Q: What does GGA-PBE give for the point defect C_As (site 1 of 2) in monoclinic Nb₃AsP₂ (Cm, no. 8) (x_C = 25%)?
A: The DOS within ~0.4 eV of EF is 0.316 states/eV per atom.